DFT results

- Na8BaSr3 [P3m1]: DFT (r2SCAN) resistivity times mean free path along worst axis 43.0 ×10⁻¹⁶ Ω m²
- K4Sr2SnP4 [Cc]: r²SCAN+rVV10 band centre from the valence band top (filled shells, P 3p) -1.04 eV
- SrCd2CoF8 [P2/m]: r²SCAN+U electrons per atom (filled shells, Cd 4d) 10, band centre from the valence band top (filled shells, Cd 4d) -5.89 eV, electrons per atom (filled shells, Co 3d) 7.1, band centre from the valence band top (filled shells, Co 3d) -1.91 eV, electrons per atom (filled shells, F 2p) 5.8, band centre from the valence band top (filled shells, F 2p) -2.81 eV
- C22H18CuLu2N2O18 [P-1]: r²SCAN+rVV10 nearest neighbours (Lu–O) 2.20 Å
- Nb2Te4O13 [P-1]: hybrid DFT (HSE06) calculated least direct gap 3.95 eV, calculated band gap with spin-orbit coupling 3.84 eV, calculated least direct gap with spin-orbit coupling 3.92 eV
- CaLaNi6Pt2B2 [P6/mmm]: DFT (r2SCAN) reflectance (450 nm) 51 %, reflectance (550 nm) 52 %, reflectance (633 nm) 52 %, reflectance (650 nm) 52 %
- BaCdAsI [R-3m]: hybrid DFT (HSE06) calculated band gap 1.20 eV
- La2PdAg [P2_1/m]: DFT (r2SCAN) interband ε2 (0.5 eV) 53, interband ε2 (0.75 eV) 40, interband ε2 (1 eV) 29, interband ε2 (1.25 eV) 23, interband ε2 (1.5 eV) 16, interband ε2 (2 eV) 11